Computed values

formula, symmetry, system, method, remark, result
HfO2, P42/nmc, interstitial W, G0W0 from r2SCAN + r2SCAN relaxation energies, "a lower state may be missing; spin-orbit coupling matters here, and is left out; less sure for a partly filled d or f shell; the host's gap may be too narrow; not converged with the cell's size; not checked against measurements", transition level above valence band (+4/+2) 3.35 eV
rutile TiO2, P42/mnm, interstitial Ni, DD-RSH-CAM, a lower state may be missing; less sure for a partly filled d or f shell; this method missed its lab check, transition level above valence band (+4/+3) 0.33 eV; transition level below conduction band (+4/+3) 3.76 eV; transition level above valence band (+3/+2) 1.06 eV; transition level below conduction band (+3/+2) 3.03 eV; transition level above valence band (+2/0) 3.65 eV; transition level below conduction band (+2/0) 0.44 eV
interstitial Se inside the layer of free-standing monolayer InSe, -, -, r2SCAN+rVV10 + SOC, such values missed their lab check, transition level above valence band (+2/+1) -0.43 eV; transition level below conduction band (+2/+1) 2.48 eV; transition level relative to the vacuum level (+2/+1) -6.67 eV; transition level above valence band (+1/0) -0.18 eV; transition level below conduction band (+1/0) 2.22 eV; transition level relative to the vacuum level (+1/0) -6.42 eV
an extra Zn atom in fluorosilicate glass (SiOF) with 7% F, -, mean over cells' lowest sites, r2SCAN meta-GGA, not checked against measurements; the glass is a bond-switching model, transition level above valence band (+2/+1) 2.36 eV; transition level above valence band (+1/0) 2.51 eV
amorphous indium gallium oxide (1:2 In:Ga) with one O replaced by N, -, "at the oxygen position bound to gallium at 1.90, 1.90 and 1.97 Å and to indium at 2.54 Å before defect formation", r2SCAN meta-GGA, "a learned potential made the glass; not checked against measurements, and a related check on crystals missed; one site in one model", transition level above valence band (+1/-1) 0.68 eV
α-Ga2O3, #167, Y_Ga center, DD-RSH-CAM, the host's gap may be too wide, transition level above valence band (+1/0) 1.45 eV; transition level below conduction band (+1/0) 4.46 eV
substitutional Cu on the W site in freestanding 2H-WS2 monolayer, -, -, HSE06 hybrid DFT, such values missed their lab check, transition level above valence band (+1/0) 0.37 eV; transition level below conduction band (+1/0) 1.99 eV; transition level relative to the vacuum level (+1/0) -5.75 eV; transition level above valence band (0/-1) 1.35 eV; transition level below conduction band (0/-1) 1.02 eV; transition level relative to the vacuum level (0/-1) -4.77 eV
Si, -, "N_Si center, most stable geometry for each charge state", HSE06 hybrid DFT, -, transition level above valence band (0/-1) 0.91 eV; pressure coefficient of the transition level's height above the valence band (0/-1) -18 meV/GPa; pressure coefficient of the transition level's depth below the conduction band (0/-1) 1 meV/GPa